DFT results

Ta(CH3)NCl2* dissociation into Ta(CH3)Cl2* and N* on the N-terminated ε-TaN(10-11) surface / harmonic transition-state theory on RPBE//rev-vdW-DF2 (remark: the saddle has no imaginary mode on a rigid slab) / log10 of the forward rate coefficient in s⁻¹ at 200 °C -1.1 / log10 of the forward rate coefficient in s⁻¹ at 300 °C 1.1 / log10 of the forward rate coefficient in s⁻¹ at 400 °C 2.7 / log10(k_rev/s⁻¹) at 300 °C, per site at unit coverages 7.6
RhCl(PF3)2(a) → Rh(PF3)2(a) + Cl(a) on the Rh(211) surface with a preadsorbed oxygen density of 7.9 atoms/nm², 1.78 nm² surface supercell / harmonic transition-state theory on r²SCAN+rVV10//rev-vdW-DF2 (remark: the same calculation in rev-vdW-DF2 missed its lab check on clean surfaces' barriers; the surface itself rearranges; the layer rearranges into a higher form than its reference, and a lower one may exist; it may split as it lands; the barrier may be far too high, as the path may not begin at the reactant's lowest pose; the saddle has no imaginary mode on a rigid slab; the slab's lower magnetic state isn't used; may be too fast, as any rise to the separated fragments isn't counted) / log10 of the forward rate coefficient in s⁻¹ at 200 °C 6.9 / log10 of the forward rate coefficient in s⁻¹ at 300 °C 7.9 / log10 of the forward rate coefficient in s⁻¹ at 400 °C 8.7
the reaction HCOOH* → HCOO* + H* on Ru(0001) precovered with 2.0 CH2CHCHCH2 per nm², 1.02 nm² cell / harmonic transition-state theory on rev-vdW-DF2 (remark: this method missed its lab check on clean surfaces' barriers) / log10 of the forward rate coefficient in s⁻¹ at 200 °C 13.0 / log10 of the forward rate coefficient in s⁻¹ at 300 °C 13.1 / log10 of the forward rate coefficient in s⁻¹ at 400 °C 13.1 / log10(k_rev/s⁻¹) at 300 °C, per site at unit coverages 4.0
surface reaction Al(CH3)2Cl(ads) → Al(CH3)2(ads) + Cl(ads) on Al/Sc-terminated Al3Sc(111) with 10.3 Sc adatoms per nm², 1.16 nm² surface supercell / harmonic transition-state theory on RPBE//rev-vdW-DF2 (remark: the surface itself rearranges; the program warned about an electronic state; an adsorbed state may be short-lived; it may split as it lands; no saddle was found on the path; may be too fast, as any rise to the separated fragments isn't counted) / log10 of the forward rate coefficient in s⁻¹ at 200 °C 13.0 / log10 of the forward rate coefficient in s⁻¹ at 300 °C 13.1 / log10 of the forward rate coefficient in s⁻¹ at 400 °C 13.1
the reaction CNH2* → NH2* + C* on Mo/Si-terminated tetragonal MoSi2(110) / harmonic transition-state theory on rev-vdW-DF2 (remark: this method missed its lab check on barriers) / log10 of the forward rate coefficient in s⁻¹ at 200 °C 1.0 / log10 of the forward rate coefficient in s⁻¹ at 300 °C 3.2 / log10 of the forward rate coefficient in s⁻¹ at 400 °C 4.8 / log10(k_rev/s⁻¹) at 300 °C, per site at unit coverages 0.4
surface reaction AlCl2F* → AlCl2* + F* on aluminum-terminated D023-ZrAl3(110) / harmonic transition-state theory on rev-vdW-DF2 (remark: this method missed its lab check on barriers) / log10 of the forward rate coefficient in s⁻¹ at 200 °C 7.9 / log10 of the forward rate coefficient in s⁻¹ at 300 °C 8.8 / log10 of the forward rate coefficient in s⁻¹ at 400 °C 9.5 / log10(k_rev/s⁻¹) at 300 °C, per site at unit coverages 10.5 / log10 of the reaction probability per incident gas molecule at 300 °C 0.0
reaction SiCl* → Cl* + Si* on Ru/Si-terminated CsCl-type RuSi(110) precovered with 14.4 Si per nm², 0.97 nm² surface supercell / harmonic transition-state theory on r²SCAN+rVV10//rev-vdW-DF2 (remark: the same calculation in rev-vdW-DF2 missed its lab check on clean surfaces' barriers; the surface itself rearranges; an adsorbed state may be short-lived; the barrier may be too high, as the path starts above the reactants' lowest state; the saddle has no imaginary mode on a rigid slab) / log10 of the forward rate coefficient in s⁻¹ at 200 °C -0.8 / log10 of the forward rate coefficient in s⁻¹ at 300 °C 1.6 / log10 of the forward rate coefficient in s⁻¹ at 400 °C 3.3 / log10(k_rev/s⁻¹) at 300 °C, per site at unit coverages 3.4
bond-breaking step MoF6* → MoF5* + fluorine adatom on molybdenum (110) with a preadsorbed CO density of 10.7 nm⁻², 1.12 nm² surface supercell / harmonic transition-state theory on rev-vdW-DF2 (remark: this method missed its lab check on clean surfaces' barriers; may be too fast, as any rise to the separated fragments isn't counted) / log10 of the forward rate coefficient in s⁻¹ at 200 °C 9.1 / log10 of the forward rate coefficient in s⁻¹ at 300 °C 9.6 / log10 of the forward rate coefficient in s⁻¹ at 400 °C 10.0